DFT results

F-covered Rh(111) at a coverage of 16.1 F atoms/nm², starting from the clean surface, periodic surface cell, 0.75 nm² in area / RPBE//r²SCAN+rVV10 (remark: a rebuilt layer, which a real surface needn't reach; r2SCAN+rVV10 missed its lab check on level shifts; r2SCAN+rVV10's magnetism here may be an artefact) / work function: 7.02 eV / change in work function from the unmodified surface: 2.03 eV
monoclinic zirconia, nearest-neighbor Hf_Zr–Si_Zr pair, charge 0, atom: O with 1 Si at 1.64 Å, 1 Zr at 2.19 Å and 1 Hf at 2.21 Å, 1.6 Å from the defect / HSE06 ΔSCF on r²SCAN geometries (remark: such values missed their lab check) / core-level O 1s binding-energy shift (relative to the same site in the perfect crystal): 1.12 eV / core-level O 1s binding-energy shift (relative to the mean over O's sites in the perfect crystal): 0.87 eV